zinc blende ZnS (No. 216), complex formed by a chlorine-on-sulfur substitution and a sulfur monovacancy, charge +1, atom: S with 4 Zn at 2.26 to 2.36 Å, 3.8 Å from the defect
functional: HSE06 ΔSCF on r2SCAN geometries
remark: such values missed their lab check, which had only other elements
S 2p core-level binding energy shift from the defect-free crystal: 0.45 eV

amorphous HfO2 on monolayer WS2, S atom (bonded to 3 W at 2.37 Å; 3.2 Å from the defect's centre; 1.4 Å into the monolayer WS2 from the other interface) at an S vacancy (charge 0; 1.5 Å into the monolayer WS2 from the interface) in a stack
functional: PBEsol ΔSCF on HSE06+D3(BJ) geometries
remark: atoms' shifts narrowly missed their lab check; one small model of the interface
S 2p chemical shift relative to the same atom in the absence of the defect: -0.08 eV
contribution of initial-state effects to the sulfur 2p XPS shift compared with the same atom without the defect: -0.11 eV
final-state term of ΔE_B(S 2p) relative to the same atom in the defect-free model: 0.03 eV